DFT results

MgAg2InF7 (Imma), Tl substituting for In, 1 in 4 / MACE-MPA-0 (machine-learned potential) / energy of substitution 2.7 eV
Al3Pt4MgCa2 (P-4m2), Cd_Mg defect, 1 in 4 / HSE06 / energy of substitution 0.8 eV